First-principles data

Task: estimate the r²SCAN result for Sr8Ga7 (P213).
Answer: modulus of rigidity 21 GPa and Young's modulus 52 GPa

Task: estimate the the study of a defect (r²SCAN, against HSE06's band edges, with one trapped carrier's self-interaction removed) result for Al on Zr's site in Zr3TiO8 (I-42m).
Answer: defect formation energy for a midgap Fermi level, minimized over the allowed atomic chemical potentials 0.31 eV

Task: estimate the HSE result for Ca2InTaO6 (P21/c).
Answer: calculated Eg (direct) 5.85 eV and calculated electronic band gap Eg with SOC included 5.62 eV

Measurements on CuGaSe2 (chalcopyrite, I-42d) find a band gap of 1.66 eV.
Q: What does r²SCAN+rVV10 give for copper gallium diselenide (Pna2_1, #33)?
A: The calculated bandgap is 0.71 eV.

Q: What does r²SCAN give for the (01-11) surface of La3HgO2 (P-3m1)?
A: The E_surf is 0.74 J m-2.

Q: What does r²SCAN give for titanium nitride (Ti5N2) (C2/c, #15)?
A: The magnetization M is 0.00 μ_B/atom.

Q: What does r²SCAN give for ZrTiAs2 (P4/mmm)?
A: The atomic volume is 19.2 A^3/atom.

Q: What does r²SCAN give for tantalum molybdenum carbide (Ta2MoC3) (Immm, #71)?
A: The modulus of rigidity is 204 GPa and the Young's modulus is 511 GPa.

Task: estimate the r²SCAN result for uranium ruthenium boride (U2Ru6B) (Fm-3m, #225).
Answer: atomic volume 14.7 A^3/atom

Task: estimate the r²SCAN result for caesium phosphate (Pnma, #62).
Answer: calculated bandgap 4.26 eV

Q: What does r²SCAN+rVV10 give for a neutral Ge vacancy in ScGeTe3 (P-31m) (Ge-rich)?
A: The formation enthalpy is 1.67 eV.

Q: What does r²SCAN+rVV10 give for ordered Ga0.125Al0.875P (F-43m, #216)?
A: The ρ_calc is 2.58 g/cm³, the ΔE vs. competing phases is 1 meV/atom and the cohesive energy per atom is 4.31 eV/atom.

Q: What does r²SCAN give for the neutral N vacancy (V_N) in ordered Sc1.5In0.5N (P6_3/mmc, #194)?
A: The vacancy-induced change in total magnetic moment is 0.00 μB.

Task: estimate the r²SCAN result for a He interstitial defect (He_i) in magnesium ruthenium oxide (MgRu2O6) (P4_2/mnm, #136).
Answer: He binding energy (one added atom) -1.46 eV, lattice volume expansion due to a single helium interstitial 2.1 Å^3 and change in total cell magnetisation on addition of one helium atom 0.00 μB

Q: What does the study of adsorption in BEEF-vdW (on RPBE's structures) give for the (100) surface plane of hafnium osmium antimonide (Hf5OsSb2) (I4/mcm, #140) (slab: large)?
A: The BEEF-vdW ensemble uncertainty in the O adsorption energy is 0.36 eV.

Task: estimate the r²SCAN result for LaPdCuGa2 intermetallic (P4/nmm, #129).
Answer: ρ_calc 7.81 g/cm³, ΔE vs. competing phases 17 meV/atom, cohesive energy per atom 4.19 eV/atom and Fermi-level density of states 0.66 per eV per atom